Calculated properties

1. interstitial H in amorphous In-Sb oxide (In:Sb = 5:1): r2SCAN meta-GGA (remark: a learned potential made the glass; not checked against measurements; the RPA puts such levels lower in energy; some of its traps are shallow in r2SCAN, and may ionise in a larger cell) transition energy E(+1/-1), standard deviation over sites 0.11 eV, std. dev. of ε(+1/-1) across sites, each charge state taken after any hop to lower energy 0.14 eV